First-principles data

Compound & Space group & Case & Functional & Result \\
\hline
β-zinc pyrovanadate (110) surface & - & 10.1 Å thick film & LDA+U & VBM depth below vacuum 7.8 eV \\
CHfN₂Zr₂ & P3m1, no. 156 & V_Hf⁰, 24-atom cell, chemical potentials of the pure elements & SevenNet-l3i5 (machine-learned potential) & E_form 5.3 eV \\
MgO₆Si₂Zn & R3, no. 146 & Sb_Si (site 1 of 2), site fraction 1/8 & r2SCAN & net magnetic moment of the simulation cell (spin only) 1 μ_B; maximum site-projected spin moment 0.147 μ_B \\
PtS₂Se₂Sn & P3m1, no. 156 & V_Pt⁰, 24-atom cell, chemical potentials of the pure elements & PBE+D3(BJ) & E_form 3.3 eV \\
BaHfLa₂O₆ & - & slab model of the (001) surface, around 9 Å in thickness, indices relative to the ordered structure's axes & PBEsol & calculated lowest direct band-gap energy E_dir 3.188 eV \\
O₄PaY & I4₁/amd, no. 141 & Liᵢ⁰, 24-atom supercell & r2SCAN+rVV10 & maximum site-projected spin moment 0.273 μ_B \\
Al₂InP₃ & Imm2, no. 44 & V_P⁰ (next to 3 Al and 1 In), 30-atom supercell & revPBE & net magnetic moment of the simulation cell (spin only) 0.999 μ_B; maximum site-projected spin moment 0.062 μ_B \\
6R-calcium digermanide (112̄0) surface & R3̄m, no. 166 & 8.0 Å thick film & SevenNet-0 (machine-learned potential) & surface energy σ 0.6 J/m² \\
ordered Si₀.₅Ge₀.₅ & Cm, no. 8 & V_Ge⁰ (site 2 of 3), 32-site supercell, μ_Ge at the Ge-rich limit & PBEsol & E_form 2.8 eV \\
ordered In₀.₅Ga₀.₅S (100) surface & Pmn2₁, no. 31 & 5.7 Å thick film & PBEsol & VBM depth below vacuum 5.6 eV \\
B2 OsZr & - & Co_Os, 6.25% Co substitution & r2SCAN & N(E) within ~0.4 eV of E_F 0.207 states/eV per atom; spin polarisation of the electronic states near the Fermi level 16.30 %; net magnetic moment of the simulation cell (spin only) 1.794 μ_B; maximum site-projected spin moment 1.732 μ_B \\
ilmenite zinc metastannate (0001) surface & - & 4.8 Å thick film & LDA & VBM depth below vacuum 7.1 eV \\